{"formula": "amorphous SiO₂ film surface with an areal OH density of 4.1/nm²", "case": "dimethylbis(methylcyclopentadienyl)hafnium adsorbed on a full inhibitor layer of bis(dimethylamino)dimethylsilane (bound by SiMe2(NMe2)2 + H* → SiC4H12N* + C2H7N; 2.1 per nm²), less one molecule per cell,, 10 Pa gas pressure, 1.45 nm² cell", "xc": "transition-state theory on optB88-vdW//r2SCAN+rVV10", "remark": "not checked against measurements; one patch of a glass that a learned potential made; the reference layer relaxed to a lower form; the slab has a lower form; with estimated vibrations", "log10 of the equilibrium fractional coverage of the molecular (non-dissociated) precursor state at 250 °C, ignoring its reactions": -3.5}